First-principles data

r2SCAN run on TiScAs (I4/mmm) finished: principal plasma energy ratio ħω_p,mid/ħω_p,max = 1, solar absorption efficiency of a flat surface = 50 %, visible light transmittance of a film 200 nm thick = 0.00 %, localised surface plasmon Q factor (−ε1/ε2) for 555 nm light = 0.00, reflectance R at λ = 555 nm = 46 %, reflectance contrast between polarisations at 555 nm = 3 points
AMSET without the carriers' screening of phonons (r2SCAN's bands fitted to HSE06's, with spin-orbit coupling) run on Cu2BeSnTe4 (I-4) finished: hole mobility at 600 K (AMSET) = 154 cm² V⁻¹ s⁻¹, p-type PF_max (AMSET, 600 K) = 38.0 μW/(cm K²), p-type Seebeck coefficient S (10¹⁹ cm⁻³, 600 K, AMSET) = 347 μV/K, peak p-type ZT at 600 K with an assumed lattice thermal conductivity = 1.14, second-best-axis μp at 600 K computed with AMSET = 148 cm² V⁻¹ s⁻¹, intrinsic hole–polar-phonon scattering rate at 600 K = 21.4 per ps
r2SCAN+U run on Mn2BaO4 (P21/m) finished: V/N = 13.9 Å^3/atom
r2SCAN+rVV10 run on Sn2CdAs2 (R-3m), (0001) facet finished: surface energy σ = 0.35 J m⁻²
r2SCAN run on TiMnSe4 (P2/m) (remark: the magnetic order is undecided) finished: net magnetic moment μ = 0.51 μB/atom
r2SCAN+U run on NiCrO4·H2O (C2/c) finished: crystallographic density Dx = 3.38 g/cm3, formation energy with respect to competing phases = -2 meV atom⁻¹
a thermal average over PBEsol's bands (fitted to HSE06's, with spin-orbit coupling) run on chalcopyrite SnMgAs2 finished: electron conductivity effective mass (HSE06) = 0.102 m₀
HSE06 run on LaSnF7 (P21/c) finished: lattice thermal conductivity along the most conductive direction at 300 K from the Boltzmann transport equation with HSE06 = 1.88 W m-1 K-1
r2SCAN+rVV10 run on Sn(OH)Cl (stannous hydroxychloride) (P-1) finished: V/N = 17.6 Å^3/atom
AMSET without the carriers' screening of phonons (r2SCAN's bands fitted to HSE06's, with spin-orbit coupling) run on Ba3In2O6 (I4/mmm) finished: fraction of hole scattering due to polar phonons in the pure crystal at 600 K = 96 %, p-type power factor anisotropy at 600 K (AMSET, best-axis peak over worst-axis value at the same doping) = 596.7, AMSET best-axis power factor S²σ at optimal hole doping at 600 K = 5.7 μW/(cm K²), AMSET electrical conductivity at 600 K for a hole concentration of 10¹⁹ cm⁻³ = 5 S/cm, hole mobility at p = 10¹⁹ cm⁻³ and 600 K (AMSET) = 3 cm² V⁻¹ s⁻¹
HSE06 run on GeV2O7 (Pa-3) finished: maximum phonon frequency ω_max at Γ (HSE06, no NAC) = 1103 cm-1, maximum IR mode intensity calculated with HSE06 = 7166 km/mol per formula unit, volume-normalized sum of all IR mode intensities calculated with HSE06 = 98.27 km/mol per Å³, fraction of the total IR intensity in the strongest line (HSE06) = 50 %, position of the strongest IR peak (HSE06) = 907 cm-1
the Boltzmann equation for a metal (on r2SCAN's electron-phonon coupling, with PBEsol's spin-orbit correction) run on ThAgSn2 (I4/mmm) finished: electron mean free path λ at 300 K (r2SCAN, with any SOC correction) = 5.5 nm, phonon-limited electrical resistivity at 300 K (r2SCAN, including any spin-orbit correction) = 41.48 μΩ-cm, ρ(300 K) for 8 nm × 8 nm wire (r2SCAN, SOC-corrected where applicable) = 57.4 μΩ-cm, Drude transport lifetime τtr at T = 300 K = 9.03 fs, maximum-to-minimum directional resistivity ratio from r2SCAN with any spin-orbit coupling correction = 1.88, ρph(300 K) along the best-conducting direction (r2SCAN, SOC-corrected where applicable) = 35.02 μΩ-cm
r2SCAN run on V3C (Cmcm), (1 3 1) facet finished: WF = 3.84 eV
r2SCAN with spin-orbit coupling run on CuBC4N4 (P-43m) finished: VB-edge spin splitting Δv from r2SCAN = 0.000 meV, linear spin-splitting coefficient at the valence band maximum (r2SCAN) = 0.03 eV Å, Rashba character of the spin texture around the valence band maximum in r²SCAN = 0.00 %, spin splitting at the bottom of the conduction band with the r2SCAN meta-GGA = 0.000 meV, valley splitting Δv of the valence band edge at the r²SCAN level = 0.000 meV
Eliashberg theory (on r2SCAN's linear response, with PBEsol's spin-orbit correction) run on Ru2TaY (Fm-3m) finished: γ (r2SCAN, with SOC correction if any) = 1.43 mJ/(mol K²), r2SCAN superconducting critical temperature from the anisotropic Eliashberg equations with any spin–orbit coupling (SOC) correction applied = 0.0 K, electron-phonon coupling constant λ = 0.096, isotropic Eliashberg Tc (r2SCAN, SOC-corrected where applicable) = 0.0 K, electron–phonon coupling constant times mean square phonon energy (r2SCAN, including any spin–orbit correction) = 34 meV², electron-phonon-coupling-weighted log-average phonon energy = 16.5 meV
r2SCAN run on ordered LiMg0.25Hg0.75 (Immm), (0 1 4) facet finished: surface energy σ = 0.67 J m⁻²
G₀W₀@r2SCAN run on TiZr3Ba4O12 (P4/mmm) (remark: or more) finished: electron effective mass m* from one-shot GW along the axis of largest mass = 50 m₀
Meep, on r2SCAN+rVV10 run on Sb3TeSe3 (I-43m) finished: wire-grid polarisation extinction ratio for 193 nm light = 7.8 dB, optical transmission through the wire-grid polarizer (WGP) at 193 nm = 21 %
r2SCAN run on PrSr2SbO6 (P21/c), (1 1 -2) facet (remark: 4f levels left out) finished: ionization potential (IP) = 5.57 eV
HSE06 run on chalcopyrite CuBSe2 (I-42d) finished: calculated band gap = 2.39 eV
r2SCAN run on Tl2ZnSc3 (P4/mmm) finished: formation energy = -0.37 eV atom⁻¹
r2SCANh run on defect chalcopyrite zinc aluminum telluride finished: V/N = 31.0 Å^3/atom
rev-vdW-DF2 run on La2C (P4/mmm), spin-paired calculation finished: crystallographic density Dx = 6.24 g/cm3, N(EF) = 0.871 per eV per atom
r2SCAN+rVV10 run on Bi5Sn2Na4 (P2/m), (1 0 1) facet (remark: perhaps lowered by a distortion) finished: surface energy σ = 0.32 J m⁻²
G₀W₀@r2SCAN, with spin-orbit coupling where it matters, at 300 K run on wurtzite aluminium arsenide (P63mc) finished: hole DOS effective mass (G0W0) = 0.55 m₀
r2SCAN run on Os2Ta (Cmcm) finished: V/N = 15.4 Å^3/atom
r2SCAN, from the optical spectrum run on W7Hf (P4/mmm) finished: plasma frequency of the conduction electrons = 6.08 eV
anisotropic Eliashberg theory in r2SCAN run on Ti3Si2 (P4/mbm) finished: r2SCAN superconducting critical temperature from the anisotropic Eliashberg equations with any spin–orbit coupling (SOC) correction applied = 0.0 K
r2SCAN run on Ba3Ir2O9 (R-3m) finished: V/N = 14.0 Å^3/atom
r2SCAN run on KIO3 (potassium iodate) (R3c) finished: net magnetic moment μ = 0.00 μB/atom
r2SCAN run on BeZnTe2 (I-42d) finished: Debye average elastic wave velocity (vm) = 2.72 km s⁻¹, maximum speed of sound in any direction = 4.53 km s⁻¹, slowest speed of sound in any crystal direction = 2.05 km s⁻¹, Zac (polycrystalline) = 23.0 MRayl, Cahill minimum thermal conductivity κ_min at 300 K = 0.56 W m-1 K-1
AMSET without the carriers' screening of phonons (r2SCAN's bands fitted to HSE06's, with spin-orbit coupling) run on BaV2O6 (barium metavanadate) (Pbcn) finished: AMSET-calculated electron mobility μe at 900 K = 1 cm² V⁻¹ s⁻¹, n-type PF_max at 900 K calculated with AMSET = 1.3 μW/(cm K²), Seebeck coefficient calculated with AMSET at 900 K and an electron concentration of 10¹⁹ cm⁻³ = -504 μV/K, peak n-type ZT at 900 K with an assumed lattice thermal conductivity = 0.11, μe (AMSET, 900 K, second-best axis) = 0.0 cm² V⁻¹ s⁻¹, 1/τ_POP (electrons, pure crystal, 900 K) = 1149.5 per ps